| formula | space group | case | functional | remark | result |
|---|---|---|---|---|---|
| Cu2SrSb2 | #129 | - | r²SCAN | - | N(E) within ~0.2 eV of E_F 0.296 states/eV per atom |
| Ru2NbTi | #123 | (110) surface plane, 8.6 Å slab | PW91 | doubtful | N(E) within ~0.2 eV of E_F 0.766 states/eV per atom |
| Ti7C2N5 | #12 | (100) surface plane, 9.4 Å slab | PBE | - | N(E) within ~0.2 eV of E_F 0.336 states/eV per atom |
| Cu2AgNi | #11 | (010) surface plane, 4.0 Å slab | r²SCAN+rVV10 | doubtful | N(E) within ~0.2 eV of E_F 0.646 states/eV per atom |
| TiSnSe4 | P2/m | - | PBE+D3(BJ) | - | N(E) within ~0.2 eV of E_F 0.287 states/eV per atom |
| epsilon-Cu3Sn | Pmmn | (100) surface, 4.3 Å film | PBE+D3(BJ) | - | N(E) within ~0.2 eV of E_F 0.487 states/eV per atom |
| CuAl4 | - | (001) film, about 12 Å thick ({311} on the underlying cubic axes) | PBE | - | N(E) within ~0.2 eV of E_F 0.402 states/eV per atom |
| Sr2AgO4 | I4/mmm | (001) surface, 6.2 Å film | PBE | doubtful | N(E) within ~0.2 eV of E_F 0.204 states/eV per atom |
| rock-salt NbC | Fm-3m | (110) surface, 7.9 Å film | r²SCAN | - | N(E) within ~0.2 eV of E_F 0.446 states/eV per atom |
| Mo2VS4Se2 | Cm | - | PBE+D3(BJ) | - | N(E) within ~0.2 eV of E_F 0.400 states/eV per atom |
| Al2CuCo | #26 | (010) surface plane, 5.1 Å slab | PBE | - | N(E) within ~0.2 eV of E_F 0.756 states/eV per atom |
| TiMoN | I41md | (110) surface, 7.4 Å film | PBEsol | - | N(E) within ~0.2 eV of E_F 0.836 states/eV per atom |
| Ag | - | (001) surface plane, 12.4 Å slab | PBE | - | N(E) within ~0.2 eV of E_F 0.274 states/eV per atom |
| Al2CS | R-3m | - | PBE | doubtful | N(E) within ~0.2 eV of E_F 0.037 states/eV per atom |
| NbTa2C3 | #189 | (10-11) surface plane, 10.0 Å slab | PW91 | - | N(E) within ~0.2 eV of E_F 0.380 states/eV per atom |
| NbSSe | R3m | sheet, 2 layers | WC | - | N(E) within ~0.2 eV of E_F 0.893 states/eV per atom |
| NiRu | #166 | (11-20) surface plane, 9.1 Å slab | PBEsol | - | N(E) within ~0.2 eV of E_F 1.760 states/eV per atom |
| ZnAg3 | #221 | - | PBE | - | N(E) within ~0.2 eV of E_F 0.267 states/eV per atom; average v_F 12.40 10⁵ m/s |
| SnGe | #194 | (11-20) surface plane, 4.1 Å slab | PBE | - | N(E) within ~0.2 eV of E_F 0.620 states/eV per atom |
| rhombohedral Ni3S2 | - | (10-11) surface plane, 4.1 Å slab | r²SCAN | - | N(E) within ~0.2 eV of E_F 0.733 states/eV per atom |
| CoCu2 | I4/mmm | - | RPBE | - | N(E) within ~0.2 eV of E_F 0.811 states/eV per atom; average v_F 3.540 10⁵ m/s; spin polarization near the Fermi level -62.39 %; largest local spin magnetic moment μ_spin 1.678 μB |
| AuBiAsBr | R3m | - | PBE+D3(BJ) | - | N(E) within ~0.2 eV of E_F 0.140 states/eV per atom |
| TiGePTe2 | #160 | nanosheet, 1-layer slab | r²SCAN+D3(BJ)-ATM | - | N(E) within ~0.2 eV of E_F 0.382 states/eV per atom |
| beta-MnB | - | - | LDA | - | N(E) within ~0.2 eV of E_F 0.796 states/eV per atom; spin polarization near the Fermi level 28.77 %; largest local spin magnetic moment μ_spin 1.625 μB |
| Co3Fe | - | (001)-cut slab, roughly 8 Å in thickness, a {111} face of the cubic parent, outermost iron substituted with aluminum | PBE | - | N(E) within ~0.2 eV of E_F 1.142 states/eV per atom; spin polarization near the Fermi level -57.59 %; largest local spin magnetic moment μ_spin 1.621 μB |
| Al2Lu2GeSi | #44 | - | PBE | - | N(E) within ~0.2 eV of E_F 0.197 states/eV per atom |
| Sn3Pt2 | #194 | (0001) surface plane, 6.5 Å slab | LDA | doubtful | N(E) within ~0.2 eV of E_F 0.454 states/eV per atom |
| PtTiSi2 | #31 | (100) surface plane, 4.0 Å slab | PBEsol | - | N(E) within ~0.2 eV of E_F 0.556 states/eV per atom |
| TaSiC2 | #156 | (11-20) surface plane, 6.4 Å slab | PBE | - | N(E) within ~0.2 eV of E_F 0.281 states/eV per atom |
| NiPdSi2 | - | (010)-cut slab, film thickness ~11 Å, plane indexed on the ordered lattice, Ge replacing the outermost Si atoms | r²SCAN | - | N(E) within ~0.2 eV of E_F 0.409 states/eV per atom |
| InNi2Sc2 | #127 | (100) surface plane, 3.5 Å slab | r²SCAN | doubtful | N(E) within ~0.2 eV of E_F 0.739 states/eV per atom |
| TaN | - | (11-20)-cut slab, ≈9 Å thick, Ta → W substitution at the outermost Ta sites | PBEsol | - | N(E) within ~0.2 eV of E_F 0.473 states/eV per atom |